Formula; Space group; System; Method; Remark; Result
Au1 Zr2 (100); I4/mmm, tetragonal; 5.0 Å thick film; GGA-PBE; -; density of states within about 0.2 eV of the Fermi level 1.459 states/eV per atom
InGaSSe; P-6m2; -; rVV10; -; "lattice constant a 3.892 Å; lattice constant c 16.21 Å"
B1 MgTe (001); -; 11.9 Å thick film; GGA-PBE; -; electron affinity 4.28 eV
Br1 K1 O3 (11-20); R3m, rhombohedral; 8.9 Å thick film; GGA-PBEsol; -; ionization potential 6.59 eV
ordered Sr0.5Ca0.5F2; R-3m, rhombohedral; calcium-site indium, -1.5% biaxial strain in the (0001) plane (cubic {111}), 1 in 4 substituted; GGA-PBE; -; "net spin moment of the cell 1 μB; largest spin moment on one atom 0.493 μB"
ordered NiGe0.5Si0.5; P21, monoclinic; -; GGA-PBE; doubtful: it includes the strain energy of another functional's geometry; formation energy -0.24 eV/atom
Pb2TeO5; C2/c; neutral O vacancy (site 2 of 3), 32-atom cell; HSE06@PBE; -; "calculated widest gap near the Fermi level 3.113 eV; calculated gap between filled and empty levels 3.113 eV"
Nb1 S2 Ta1 Te2; P-6m2, hexagonal; -; PBE+D3(BJ); -; "lattice constant a 3.448 Å; lattice constant c 12.31 Å"